Simulation summary

Calculations on monoclinic (P21/c) Hf0.5Zr0.5O2 with Sc on 6.25% of the cation sites and H on 3.12% of the anion sites (stress-free, one quasi-random Hf15Zr15Sc2O62H2 cell) with LDA (remark: not checked against measurements) yield a min(apc, bpc, cpc) of 5.072 Å, a pseudocubic lattice parameter bpc, with apc ≤ bpc ≤ cpc of 5.143 Å and a pseudocubic long-axis length of 5.232 Å.